Mn-Ir compound MnIr2 (#141); DFT-r2SCAN; formation energy from the elements: -0.3 eV atom⁻¹
Cu2ZnGeTeS3 (Cm); DFT-r2SCAN; formation energy from the elements: -0.4 eV atom⁻¹